amorphous InGaZnO4 with a low mass density of 5.53 g cm⁻³, H atom (neighbours Ga at 1.69 Å (which has 3 O), In at 1.92 Å (4 O); nearest O at 2.68 and 2.74 Å) at an O vacancy holding one H (charge -1; as H on metal; the missing O was bonded to 3 In and 1 Ga; nearest metals Zn at 1.4 Å, In at 1.8 Å, In at 2.3 Å, Ga at 3.0 Å and Ga at 3.5 Å)
functional: r2SCAN
remark: such values missed their lab check, which had only other elements; a learned potential made the glass; metals trap two of the electrons, and in HSE06 such forms are almost never as stable as charge +1; includes a lasting rearrangement of the glass
C_Q(²H): 0.062 MHz
asymmetry ηQ of the quadrupole coupling tensor: 0.35

α-quartz silica in No. 154, interstitial Ir (Ir_{i}), net spin 0 μB at charge +3 and 1 μB at charge +2, in a metastable form at charge +2
functional: HSE06
remark: a lower electronic state was found; an unsure charge correction; such values missed their lab check
luminescence band width at 0 K for capture of an electron by the defect with charge +3: 0.58 eV